First-principles data

r2SCAN run on low-density a-InGaZnO₄ (ρ = 5.53 g/cm³), Ga atom (bonded to 4 O; 3.88 Å from the defect) at an O vacancy holding two H (charge 0; as two H on metals; the missing O was bonded to 3 In and 1 Ga; nearest metals Ga at 1.9 Å, In at 2.3 Å, In at 2.4 Å, In at 2.8 Å and In at 3.6 Å) (remark: not checked against measurements; a learned potential made the glass; includes a lasting rearrangement of the glass; with the core hole its sign may differ) finished: Ga 1s XPS binding energy shift (initial-state approximation) referenced to the mean of all Ga sites in the defect-free film = 0.16 eV, initial-state chemical shift of the Ga 1s XPS binding energy from the same atom's defect-free value = -0.14 eV